Crystal	Space group	System	Method	Remark	Result
a-HfO2 on monolayer WSe2	-	O dangling bond (backed by two Hf) (charge -1; 1.5 Å into the amorphous HfO2 from the interface; nearest its centre are O at 0.0 Å, Hf at 1.9 Å and Hf at 2.0 Å) in a stack	PBEsol on HSE06+D3(BJ) geometries	atoms' shifts narrowly missed their lab check; one small model of the interface	change in initial-state O 1s binding energy caused by the defect at one atom 2.9 Å from its centre -0.26 eV; change in initial-state O 1s binding energy caused by the defect at one atom 3.0 Å from its centre -0.30 eV; change in initial-state Se 3d binding energy caused by the defect at one atom 3.1 Å from its centre -0.33 eV; change in initial-state Hf 4f binding energy caused by the defect at one atom 3.5 Å from its centre -0.23 eV; defect-induced O 1s core-level binding energy shift (initial-state approximation, mean of 2 atoms at 3.9 Å from the defect centre) -0.27 eV; defect-induced initial-state O 1s binding-energy shift for one atom 4.0 Å from the defect center (lower-valued of 2 site types at that distance) -0.30 eV
amorphous SiO2 with 4.1 OH per nm²	-	reaction [C4H9O3P]H* + RuCp2 → [C4H9O3P]Ru(C5H5)* + CpH (RuCp2 = bis(cyclopentadienyl)ruthenium) at a full inhibitor layer of butylphosphonic acid (bound by BuPO3H2 + OH* → PC4H10O3* + H2O; 3.4 per nm²), 1.45 nm² cell	ωB97M-V//r2SCAN+rVV10	not checked against measurements; one patch of a glass that a learned potential made; the slab has a lower form	E_TS − E(separated reactants) 1.81 eV; activation barrier from the adsorbed state 2.73 eV; reaction energy before product desorption, relative to the separated reactants 0.52 eV; overall energy change of reaction from isolated reactants to isolated products 1.54 eV
H-terminated Si(100)-(2×1) (one H per dimer atom)	-	etch step (*Si)SiBr3 + HBr(g) → *SiH + SiBr4(g) (HBr breaking the last Si-Si back bond; once the site has reacted with 2 HBr), periodic slab with a lateral area of 1.18 nm²	HSE06-D3(BJ)//r2SCAN+rVV10 with a ωB97M-V cluster correction	not checked against measurements; may include the relief of strain in an etched pit	relative energy of the separated products (separated reactants = 0) -0.70 eV; ΔE_rxn from isolated reactants to adsorbed products (before desorption) -1.30 eV; desorption energy E_des of the volatile product 0.60 eV
Si-Si bond cleavage in SiF3-SiH3 (a cluster model of silicon) by OH⁻ in aqueous solution	-	associative pathway, 3 additional explicit waters, etchant concentration 1 mol/L	ωB97M-V/SMD//B3LYP-D4	this method missed its lab check; in ωB97M-V/SMD it lies below a neighboring minimum, so is no barrier from that side	Gibbs free energy change from the isolated reactants to the second transition state (involving 2 H transfers) at 25 °C 16.2 kJ mol⁻¹
electron-impact ion-pair formation from gas-phase CH2SiH3 giving SiH2CH2⁺ and H⁻	-	parent molecule: silylmethyl radical	r2SCAN-D4//ωB97X-D3(BJ)	not checked against measurements	0 K thermochemical threshold energy 10.44 eV
the reaction CH3CHCH* → CH3CCH* + H* on Si-terminated Mo3Si(110)	-	-	harmonic transition-state theory on optB88-vdW//rev-vdW-DF2	the same calculation in rev-vdW-DF2 missed its lab check on barriers	200 °C forward rate constant, log10(k/s⁻¹) 5.7; 300 °C forward rate constant, log10(k/s⁻¹) 7.0; 400 °C forward rate constant, log10(k/s⁻¹) 7.9; log10 of the reverse rate constant in s⁻¹ at 300 °C, per site at unit coverages 9.6
initially bare Si0.5Ge0.5(100), with buckled dimers (p(2×2)), after adsorbing 6.5 HCl per nm²	-	lateral cell area of 1.23 nm²	HSE06//r2SCAN+rVV10	a rebuilt layer, which a real surface needn't reach; one random arrangement of the alloy; r2SCAN+rVV10 missed its lab check on level shifts	shift of the vacuum level from the unmodified surface, relative to the potential deep in the slab 0.42 eV
Ni2Si (dinickel silicide)	No. 62	Ni_Si-V_Si pair	PBEsol	not checked against measurements	association energy (Si vacancy and Ni on Si's site, isolated defects minus complex) -0.03 eV
the gas-phase ligand exchange TiCl4 + Al(CH3)3 → Ti(CH3)Cl3 + Al(CH3)2Cl	-	-	transition-state theory with Eckart tunneling on PBE0-D3(BJ)//ωB97X-D3(BJ)	not checked against measurements; overstated, as the saddle lies below the reactants	log₁₀ of the rate coefficient in cm³ molecule⁻¹ s⁻¹ at 100 °C in the high-pressure limit -12.6; log₁₀ of the rate coefficient in cm³ molecule⁻¹ s⁻¹ at 200 °C in the high-pressure limit -13.0; log₁₀ of the rate coefficient in cm³ molecule⁻¹ s⁻¹ at 300 °C in the high-pressure limit -13.2; log₁₀ of the rate coefficient in cm³ molecule⁻¹ s⁻¹ at 400 °C in the high-pressure limit -13.3
the gas-phase dissociative electron attachment e⁻ + InH2(NEtMe) → InH2⁻ + NEtMe	-	-	CCSD(T)//ωB97X-D3(BJ)	not checked against measurements	0 K thermochemical threshold energy 1.38 eV
amorphous InGaZnO4 of low density (5.53 g/cm³)	-	O atom (bonded to 1 In, 1 Ga and 2 Zn; to 1 In, 2 Ga and 2 Zn without the defect; 3.99 Å from the defect) at an O vacancy (charge +2; the missing O was bonded to 3 In; nearest metals In at 2.3 Å, In at 2.4 Å, In at 3.0 Å, Ga at 3.5 Å and In at 3.6 Å)	LAK on r2SCAN geometries	such values missed their lab check; a learned potential made the glass; includes a lasting rearrangement of the glass; the sign means little, as η is near 1	¹⁷O quadrupole coupling constant (C_Q) -1.71 MHz
monoclinic HfO2	P21/c	Cu on Hf's site, net spin 1 μB at charge 0 and 2 μB at charge -1, in a metastable form at charge -1	r2SCAN	the same atoms are lower as another defect; a lower electronic state was found; one vibration describes it poorly; from an extrapolated curve; such values missed their lab check	HR factor, q = 0, starting at the q = -1 geometry 36
gaseous W(iPr)Cl5⁺	-	doublet, rearranged, cation of: pentachloro(isopropyl)tungsten	ωB97X-D3(BJ)	-	shortest tungsten–carbon distance 3.810 Å; shortest tungsten–chlorine distance 2.198 Å
amorphous Al2O3 surface with an OH density of 7.2 nm⁻²	-	MoCl5 adsorbed on a full inhibitor layer of ethanol (bound by EtOH + OH* → C2H5O* + H2O; 5.4 per nm²), at a gas pressure of 10 Pa, in a 1.11 nm² simulation cell	transition-state theory on HSE06-D3(BJ)//r2SCAN+rVV10	not checked against measurements; one patch of a glass that a learned potential made; the slab has a lower form; with estimated vibrations	log10(θ) at adsorption-desorption equilibrium for the intact molecule, 400 °C, reactions ignored -8.7
formation of the RhCl2⁺/OH⁻ ion pair in electron collisions with free RhCl2(OH) molecules	-	-	PBE0-D3(BJ)//ωB97X-D3(BJ)	not checked against measurements; a ground state's spin is unsure	0 K thermochemical threshold energy 10.52 eV
the aqueous cleavage of the Mo-O bond of MoO2(OH)-OMoO2OH (a cluster model of MoO3) by water (helped by NH3)	-	3 further explicit waters, etchant at 1 mol/L, hydrolysis	ωB97M-V/C-PCM//B3LYP-D4	this method missed its lab check; includes the metal's uptake of water; the metal may hold too few waters; forms with a further bridge, which can be much lower, were left out	ΔG of the reactant complex vs. separated reactants (25 °C) -63.1 kJ mol⁻¹; Gibbs energy of the transition state relative to the separated reactants (Mo-O breaks and H transfer, 25 °C) -34.0 kJ/mol; Gibbs free energy of the product complex relative to the separated reactants at 25 °C -36.0 kJ mol⁻¹
Ge(100)-(2×1), with one OH and one H on each dimer, and every OH on the same side of the row	-	reaction O-H* + Hf(NEtMe)4 → O-Hf(NEtMe)3* + HNEtMe (first ligand exchange), 1.28 nm² cell	r2SCAN+rVV10	-	r(Hf-O), bond formed, in the product geometry 1.95 Å
gas-phase reaction Rh(Me-amd)3 + NH3 → Rh(NH2)(Me-amd)2 + HMe-amd	-	Me-amd: N,N'-dimethylacetamidinato	transition-state theory on r2SCAN-D4//PBE0-D3(BJ)	not checked against measurements; the saddle lies below the separated products; the reactants first form a complex; the barrier from the reactants' complex may be much higher	log10(k_obs/s⁻¹) under pseudo-first-order conditions, 100 Pa co-reactant, 200 °C -3.8; log10(k_obs/s⁻¹) under pseudo-first-order conditions, 100 Pa co-reactant, 300 °C -1.5; log10(k_obs/s⁻¹) under pseudo-first-order conditions, 100 Pa co-reactant, 400 °C 0.1
gaseous MoCl5(NMe3)	-	name: pentachloro(trimethylamine)molybdenum	ωB97X-D3(BJ)	-	ZPVE 3.609 eV
metal-insulator-metal stack (amorphous SiO2, TiN(001) electrodes, O excess of 1.7 atoms/nm²)	-	Si atom (bonded to 4 O at 1.60 to 1.63 Å; 4.6 Å into the amorphous SiO2 from the electrode's outer plane) in a stack	LAK ΔSCF on r2SCAN geometries	atoms' shifts narrowly missed their lab check; one small model of the interface; the oxide's binding energies are probably too high	Si 2p XPS peak position in binding energy (E_F = 0, calibrated to one measured peak) 104.12 eV
an O vacancy holding one H in amorphous In-Ga-Zn oxide (In:Ga:Zn = 1:1:2)	-	mean over 4 sites with 2 Ga + 1 Zn around the site, Fermi level at the conduction band minimum, against ½O2 and ½H2	HSE06	a learned potential made the glass; not checked against measurements	formation energy of the defect in the +1 charge state 3.48 eV
Ir–Cl bond breaking in IrCl* to yield Ir* and Cl* on Si-terminated IrSi(011) (crystal axes b < a < c)	-	-	harmonic transition-state theory on optB88-vdW//rev-vdW-DF2	the same calculation in rev-vdW-DF2 missed its lab check on barriers	200 °C forward rate constant, log10(k/s⁻¹) 8.6; 300 °C forward rate constant, log10(k/s⁻¹) 9.3; 400 °C forward rate constant, log10(k/s⁻¹) 9.7; log10 of the reverse rate constant in s⁻¹ at 300 °C, per site at unit coverages 9.9
Nb adatom on pristine freestanding monolayer h-BN	-	-	RPBE on r2SCAN+rVV10 geometries	not checked against measurements; assumes that the spin changes freely	ΔE‡ for passage through the sheet, relative to the landing site 4.28 eV
amorphous In-Zn-O with In:Zn = 1:2	-	In atom (neighbours O at 2.07, 2.08, 2.13 and 2.23 Å; nearest metal In at 2.86 Å; 4.76 Å from the defect) at an O vacancy (charge +1; the missing O was bonded to 2 In and 2 Zn; nearest metals Zn at 2.1 Å, Zn at 2.2 Å, In at 2.3 Å, In at 2.6 Å and Zn at 3.3 Å)	LAK on r2SCAN geometries	a learned potential made the glass; it may ionize in a larger cell; this form is never the stable one in HSE06	N_s↑ − N_s↓ in the atom's PAW sphere 0.059 electrons; atomic p spin population (PAW sphere) 0.055 electrons; d spin density integrated over the atom's PAW sphere 0.011 electrons